Simulation summary

According to HSE06, Bi3GeVMoO12 in P2 has a calculated minimum direct band gap of 3.05 eV.
According to r²SCAN, Nb3Co2Au3 in P2/m has a modulus of rigidity (G) of 40 GPa and a Young's modulus E of 111 GPa.
According to r²SCAN, AlTa3N4 in P63/mmc has an average volume per atom of 10.0 Å^3/atom.
At the the study of a magnetic slab (r2SCAN) level, TaMnCo2Sb2 in I-42d shows a surface enhancement of the magnetic moment of the most magnetic element of 0.06 μ_B.
According to r²SCAN, NaCaPd6 in P4/mmm has a modulus of rigidity (G) of 35 GPa and a Young's modulus E of 96 GPa.
According to r²SCAN, CuAu3Al2 in P4mm has an average volume per atom of 15.4 Å^3/atom.
According to r²SCAN, Tl2In3Re5O20 in C2/c has a formation enthalpy of -1.61 eV per atom.
According to r²SCAN, a Ga2IrO6(100) slab in Pnnm has an E_vac − EF of 7.04 eV.
At the r2SCANh level, Ag8PbMg16ZnGa6S32 in P-42m shows a calculated SOC-corrected band gap of 1.66 eV, a ρ of 3.45 g/cc and an energy above the convex hull of competing phases of 33 meV atom⁻¹.
At the HSE06, as a correction to r2SCAN+rVV10 level, the (010) surface of Li2Si4O9 in Ccc2 shows an ionisation potential at the HSE06 level of 7.84 eV and a HSE06 electron affinity of 0.51 eV.
At the r²SCAN level, Ru3Be in P6_3/mmc shows a formation enthalpy of 0.09 eV per atom.
At the r²SCAN level, the (111) surface of CoNi2Al3Si4 in I4/mmm (no spin) shows a surface formation energy of 1.43 J m-2.